Computed values

Q: What does rev-vdW-DF2 give for Ni(Me-amd) adsorbed on Al-terminated NiAl(100) (Me-amd: N,N'-dimethylacetamidinate)?
A: The C-C bond length within the adsorbate is 1.53 Å.